At the r2SCAN molecular dynamics level, one impact of a neutral 50 eV Ar atom on chlorinated HfO2(-111) (monoclinic) with 2.3 terminal Cl and 6.9 bridging Cl per square nanometre (incidence ⊥ surface, Cl 0.48 Å off the incident axis at height 1.1 Å, Hf 1.72 Å off it at depth 0.6 Å, slab T = 0 K, depth from the top host atom (+ below, − above)) (remark: one trajectory, not a mean) shows a potential energy gained by the system at time 0.8 fs of -0.03 eV, a potential energy gained by the system at time 5 fs of 0.05 eV, a potential energy gained by the system at time 9.2 fs of 1.06 eV, a potential energy gained by the system at time 13.5 fs of 7.28 eV, a potential energy gained by the system at time 18.6 fs of 22.08 eV and a potential energy gained by the system at time 27.7 fs of 10.12 eV.
According to r2SCAN molecular dynamics, the recoil ejection of AlO from the surface of surface obtained by adding 1.2 O atoms per nm² to bare Al(111) (recoil of 11.1 eV along the outward normal given to the entire AlO group with the ligands it shares with neighbours, 9 Al–Al and 2 O–Al surface bonds, Al 0.76 Å beneath the top atom, cell area 0.83 nm², 0 K, one trajectory) has a potential energy gained by the system at time 7.67 fs of 0.85 eV, a potential energy gained by the system at time 15.41 fs of 2.13 eV, a potential energy gained by the system at time 23.23 fs of 3.07 eV, a potential energy gained by the system at time 32.59 fs of 3.95 eV, a potential energy gained by the system at time 42.27 fs of 4.55 eV and a potential energy gained by the system at time 53.71 fs of 5.27 eV.
At the r2SCAN molecular dynamics level, one impact of a neutral 5 eV H atom on uncovered W(110) substrate (incident at 90° to the surface plane, undeflected path 0.87 and 0.84 Å from W atoms at the top and 2.1 Å below it, respectively, target temperature 0 K, depth increasing inward from the highest host atom) (remark: one trajectory, not a mean; leaves out the loss to the electrons, which may be larger) shows a potential energy gained by the system at time 81.6 fs of 0.10 eV.
At the r2SCAN molecular dynamics level, the recoil ejection of H from the surface of β-Si3N4(0001) with Si–H and NH densities of 6.0 and 6.0 nm⁻² (H coordinated to 1 N of the surface and sitting 0.37 Å below the top atom, one run after a 5.23 eV kick straight out along the normal, lateral cell area 1.50 nm², 0 K) shows a potential energy gained by the system at time 1.84 fs of 2.08 eV, a potential energy gained by the system at time 4.6 fs of 4.14 eV, a potential energy gained by the system at time 10.62 fs of 4.80 eV, a potential energy gained by the system at time 18.39 fs of 4.84 eV, a potential energy gained by the system at time 26.32 fs of 4.86 eV and a potential energy gained by the system at time 34.43 fs of 4.87 eV.